Simulation summary

Task: estimate the r²SCAN+rVV10 result for adsorbed HF on a bare monoclinic ZrO2 (001) surface (coverage 0.93 per nm², reacted: split into F (on Zr) and H (on O), 1 F-H bond opened) (remark: the surface is metastable, as it has a lower form).
Answer: shortest F_ads–Zr_surf bond distance 1.97 Å, shortest H_ads–O_surf bond distance 0.97 Å and shortest H-bond distance r(H···F), surface O-H donor 1.95 Å